Calculated properties

crystal  system  functional  remark  result
Zn at the Σ5 symmetric tilt grain boundary on the (310) plane with [001] tilt axis in fcc Ir  Γ = 1/0.94 atoms/nm²  DFT-PBEsol  only its sign in r2SCAN was checked against measurements  change in Griffith work of interfacial separation per solute atom (Rice-Wang, negative if embrittling), solute kept at the site where cleavage finds it -0.36 eV
Sn at the Ir(111)/TaN(0001) coincidence interface with Ta-terminated WC-type TaN  one solute atom per 1.02 nm², with TaN strained 2.7% and 2.7% to fit a 16:13 surface-cell match at 13.9° rotation  DFT (r2SCAN)  this method missed its lab check; an idealized interface, with no sites tried inside the TaN; the host has moments that may be an artifact; the conductor would break within itself first  ΔW_sep per solute atom (Rice-Wang), solute on the Ir fracture surface, negative for embrittlement -1.87 eV; ΔW_sep (solute on the Ir fracture surface) -0.29 J/m²